{"compound": "Al₂Mg₂S₅", "space_group": "P3̄m1", "system": "electron carriers", "method": "HSE06 + spin-orbit coupling", "Seebeck coefficient S at T = 900 K and doping concentration 1e+18 cm⁻³ [μV/K]": -694, "Seebeck coefficient S at T = 900 K and doping concentration 1e+19 cm⁻³ [μV/K]": -496, "Seebeck coefficient S at T = 900 K and doping concentration 1e+20 cm⁻³ [μV/K]": -300, "Seebeck coefficient S at T = 900 K and doping concentration 1e+21 cm⁻³ [μV/K]": -121}
{"compound": "SnBa₃O₅", "space_group": "I4/mcm", "system": "electron carriers", "method": "HSE06 + spin-orbit coupling", "Seebeck coefficient S at T = 900 K and doping concentration 1e+18 cm⁻³ [μV/K]": -534, "Seebeck coefficient S at T = 900 K and doping concentration 1e+19 cm⁻³ [μV/K]": -338, "Seebeck coefficient S at T = 900 K and doping concentration 1e+20 cm⁻³ [μV/K]": -157}
{"compound": "alumotantite (aluminium tantalate)", "system": "mobile holes (h⁺)", "method": "HSE06 + spin-orbit coupling", "Seebeck coefficient S at T = 900 K and doping concentration 1e+18 cm⁻³ [μV/K]": 807, "Seebeck coefficient S at T = 900 K and doping concentration 1e+19 cm⁻³ [μV/K]": 608, "Seebeck coefficient S at T = 900 K and doping concentration 1e+20 cm⁻³ [μV/K]": 411, "Seebeck coefficient S at T = 900 K and doping concentration 1e+21 cm⁻³ [μV/K]": 218}
{"compound": "SrSF", "space_group": "Cmce", "system": "mobile holes (h⁺)", "method": "HSE06 + spin-orbit coupling", "Seebeck coefficient S at T = 900 K and doping concentration 1e+18 cm⁻³ [μV/K]": 644, "Seebeck coefficient S at T = 900 K and doping concentration 1e+19 cm⁻³ [μV/K]": 446, "Seebeck coefficient S at T = 900 K and doping concentration 1e+20 cm⁻³ [μV/K]": 248, "Seebeck coefficient S at T = 900 K and doping concentration 1e+21 cm⁻³ [μV/K]": 67}
{"compound": "MgAl4O7", "space_group": "C2/c", "system": "holes", "method": "HSE06 + spin-orbit coupling", "Seebeck coefficient S at T = 900 K and doping concentration 1e+18 cm⁻³ [μV/K]": 841, "Seebeck coefficient S at T = 900 K and doping concentration 1e+19 cm⁻³ [μV/K]": 643, "Seebeck coefficient S at T = 900 K and doping concentration 1e+20 cm⁻³ [μV/K]": 445, "Seebeck coefficient S at T = 900 K and doping concentration 1e+21 cm⁻³ [μV/K]": 253}
{"compound": "cubic Rb2TiF6", "space_group": "Fm-3m", "system": "electrons", "method": "HSE06 + spin-orbit coupling", "remark": "The electrons are so heavy that they may hop rather than move in bands, which the calculation assumes", "Seebeck coefficient S at T = 900 K and doping concentration 1e+18 cm⁻³ [μV/K]": -902, "Seebeck coefficient S at T = 900 K and doping concentration 1e+19 cm⁻³ [μV/K]": -704, "Seebeck coefficient S at T = 900 K and doping concentration 1e+20 cm⁻³ [μV/K]": -505, "Seebeck coefficient S at T = 900 K and doping concentration 1e+21 cm⁻³ [μV/K]": -305}
{"compound": "FeSbS", "space_group": "P21/c", "system": "electrons", "method": "r²SCAN + spin-orbit coupling", "remark": "The undoped crystal's own electrons and holes change the coefficient by 10 μV/K or more up to 10¹⁸ per cm³ at 600 K and up to 10²⁰ at 900 K, and the second set's often at heavier doping and lower temperature too. Those values hang on the gap, and on giving electrons and holes the same relaxation time. r2SCAN usually makes a gap too narrow", "Seebeck coefficient S at T = 900 K and doping concentration 1e+18 cm⁻³ [μV/K]": -151, "Seebeck coefficient S at T = 900 K and doping concentration 1e+19 cm⁻³ [μV/K]": -312, "Seebeck coefficient S at T = 900 K and doping concentration 1e+20 cm⁻³ [μV/K]": -460, "Seebeck coefficient S at T = 900 K and doping concentration 1e+21 cm⁻³ [μV/K]": -276}
{"compound": "ordered MgSe₀.₅S₀.₅", "space_group": "P4̄m2", "system": "electron carriers", "method": "HSE06 + spin-orbit coupling", "Seebeck coefficient S at T = 900 K and doping concentration 1e+18 cm⁻³ [μV/K]": -468, "Seebeck coefficient S at T = 900 K and doping concentration 1e+19 cm⁻³ [μV/K]": -274, "Seebeck coefficient S at T = 900 K and doping concentration 1e+20 cm⁻³ [μV/K]": -117}
{"compound": "alpha-potassium octahydridotriborate", "system": "electron carriers", "method": "r²SCAN + spin-orbit coupling", "Seebeck coefficient S at T = 900 K and doping concentration 1e+18 cm⁻³ [μV/K]": -805, "Seebeck coefficient S at T = 900 K and doping concentration 1e+19 cm⁻³ [μV/K]": -607, "Seebeck coefficient S at T = 900 K and doping concentration 1e+20 cm⁻³ [μV/K]": -408, "Seebeck coefficient S at T = 900 K and doping concentration 1e+21 cm⁻³ [μV/K]": -212}
{"compound": "potassium metathioborate (KBS₂)", "space_group": "R3̄c", "system": "electron carriers", "method": "r²SCAN + spin-orbit coupling", "Seebeck coefficient S at T = 900 K and doping concentration 1e+18 cm⁻³ [μV/K]": -778, "Seebeck coefficient S at T = 900 K and doping concentration 1e+19 cm⁻³ [μV/K]": -579, "Seebeck coefficient S at T = 900 K and doping concentration 1e+20 cm⁻³ [μV/K]": -380, "Seebeck coefficient S at T = 900 K and doping concentration 1e+21 cm⁻³ [μV/K]": -178}
{"compound": "zinc iodate (Zn(IO₃)₂)", "space_group": "P2₁", "system": "electron carriers", "method": "HSE06 + spin-orbit coupling", "Seebeck coefficient S at T = 900 K and doping concentration 1e+18 cm⁻³ [μV/K]": -762, "Seebeck coefficient S at T = 900 K and doping concentration 1e+19 cm⁻³ [μV/K]": -564, "Seebeck coefficient S at T = 900 K and doping concentration 1e+20 cm⁻³ [μV/K]": -365, "Seebeck coefficient S at T = 900 K and doping concentration 1e+21 cm⁻³ [μV/K]": -168}
{"compound": "vacancy-ordered double perovskite cesium hexabromotellurate", "system": "electron carriers", "method": "HSE06 + spin-orbit coupling", "Seebeck coefficient S at T = 900 K and doping concentration 1e+18 cm⁻³ [μV/K]": -650, "Seebeck coefficient S at T = 900 K and doping concentration 1e+19 cm⁻³ [μV/K]": -452, "Seebeck coefficient S at T = 900 K and doping concentration 1e+20 cm⁻³ [μV/K]": -257, "Seebeck coefficient S at T = 900 K and doping concentration 1e+21 cm⁻³ [μV/K]": -80}
{"compound": "Sr₃InB₃O₉", "space_group": "R3̄", "system": "mobile holes (h⁺)", "method": "r²SCAN + spin-orbit coupling", "remark": "The holes are so heavy that they may hop rather than move in bands, which the calculation assumes", "Seebeck coefficient S at T = 900 K and doping concentration 1e+18 cm⁻³ [μV/K]": 857, "Seebeck coefficient S at T = 900 K and doping concentration 1e+19 cm⁻³ [μV/K]": 659, "Seebeck coefficient S at T = 900 K and doping concentration 1e+20 cm⁻³ [μV/K]": 460, "Seebeck coefficient S at T = 900 K and doping concentration 1e+21 cm⁻³ [μV/K]": 259}
{"compound": "Bi₂YO₄F", "space_group": "P4/mmm", "system": "electron carriers", "method": "r²SCAN + spin-orbit coupling", "Seebeck coefficient S at T = 900 K and doping concentration 1e+18 cm⁻³ [μV/K]": -489, "Seebeck coefficient S at T = 900 K and doping concentration 1e+19 cm⁻³ [μV/K]": -294, "Seebeck coefficient S at T = 900 K and doping concentration 1e+20 cm⁻³ [μV/K]": -124}
{"compound": "AlInMgF₆", "space_group": "P312", "system": "electron carriers", "method": "r²SCAN + spin-orbit coupling", "Seebeck coefficient S at T = 900 K and doping concentration 1e+18 cm⁻³ [μV/K]": -729, "Seebeck coefficient S at T = 900 K and doping concentration 1e+19 cm⁻³ [μV/K]": -531, "Seebeck coefficient S at T = 900 K and doping concentration 1e+20 cm⁻³ [μV/K]": -334, "Seebeck coefficient S at T = 900 K and doping concentration 1e+21 cm⁻³ [μV/K]": -150}
{"compound": "cadmium pyroborate (Cd₂B₂O₅)", "space_group": "P1̄", "system": "electron carriers", "method": "r²SCAN + spin-orbit coupling", "Seebeck coefficient S at T = 900 K and doping concentration 1e+18 cm⁻³ [μV/K]": -531, "Seebeck coefficient S at T = 900 K and doping concentration 1e+19 cm⁻³ [μV/K]": -335, "Seebeck coefficient S at T = 900 K and doping concentration 1e+20 cm⁻³ [μV/K]": -153}